DFT results

With r²SCAN+rVV10, we obtain for NiPt2Co2Fe5 (space group #99) a magnetic moment of 2.08 μ_B/atom.

Calculations on IrFe4 (space group #87) with DFT-PBEsol yield a magnetic moment of 2.04 μ_B/atom.

With DFT-PBEsol, we obtain for the (100) surface of CoNi3Cu2 (space group Pmn21) (6.2 Å film) a magnetic moment of 0.59 μ_B/atom.

With DFT (r2SCAN), we obtain for the (11-20) surface of ErTlSe2 (space group R-3m) (4.1 Å film) a magnetic moment of 0.75 μ_B/atom.